Calculated properties

Crystal & Space group & Theory & Remark & C44 [GPa] & Poisson's ratio (Hill) & Longitudinal sound velocity vl (polycrystalline) [km s⁻¹] & Transverse wave speed cT in a polycrystalline solid [km s⁻¹] & Debye characteristic temperature from elastic data [K] \\
\hline
Zn5S2Te3 & I-4m2, no. 119 & PET-OMAD-S (machine-learned potential) & - & 34.99 & 0.299 & 4.160 & 2.227 & 255.9 \\
FeNaO6Cl & P312, no. 149 & MACE-MPA-0+D3(BJ) (machine-learned potential) & doubtful: it relaxed to a cell whose proportions differ from the given one's by over 8% & 21.65 & 0.298 & 5.436 & 2.916 & 425.9 \\